Computed values

Cu10W8O29 (C2/m), gap: HSE06, wavelength: 589, thickness: 500 / DFT (r2SCAN) / calculated Kane parameter E_p for the transition across the lowest direct bandgap: 0.02 eV
ScNb3O6 (P-62m) / DFT (r2SCAN) / net magnetic moment μ: 0.00 μ_B/atom
(NO2)Zr2(AsO4)F6 (I41md) / DFT (r2SCAN) / average volume per atom: 22.9 A^3/atom
MgGa2GeO6 (R3) / DFT (r2SCAN) / D_calc: 5.74 g/cm^3 / energy relative to the most stable decomposition products: 34 meV per atom / cohesion energy: 5.02 eV atom⁻¹
cubic BaNbO3 / DFT (r2SCAN) / D_calc: 6.70 g/cm^3 / energy relative to the most stable decomposition products: -21 meV per atom / cohesion energy: 6.51 eV atom⁻¹
KNa2Sc2TiSe6 (P-3m1) / DFT (r2SCAN) / ΔE_f: -1.70 eV atom⁻¹
BeTa2O6 (P321) / DFT (r2SCAN) / D_calc: 7.98 g/cm^3 / energy relative to the most stable decomposition products: 77 meV per atom / cohesion energy: 7.07 eV atom⁻¹
scandium(III) selenide (Fddd) / r2SCAN+rVV10 / D_calc: 4.55 g/cm^3 / cohesion energy: 5.28 eV atom⁻¹ [expt.: density = 4.55 g/cm³ (Sc2S3 type, orthorhombic, 298 K), cohesive energy = 4.91 eV per atom (heats of formation)]
CuIrO2 (Pmmm) / DFT (r2SCAN) / D_calc: 10.43 g/cm^3 / energy relative to the most stable decomposition products: 144 meV per atom / cohesion energy: 4.77 eV atom⁻¹ / DOS(E_F): 0.26 per eV per atom
CeNb2Sb4 (Cmcm) / the learned potential PET-OMATPES, at its own relaxed structure and not DFT's / MLIP-relaxed volume: 25.16 A^3/atom / MLFF-predicted E_form after MLFF relaxation: -0.474 eV atom⁻¹ / energy relative to competing phases from a machine-learning potential at its own optimized geometries: 171 meV per atom
Bi3RhZrIr3O14(11-20) (R-3m) / DFT (r2SCAN) / E_surf: 1.23 J/m²
AlTiTaN4 (Pnma) / DFT (r2SCAN) / average volume per atom: 9.6 A^3/atom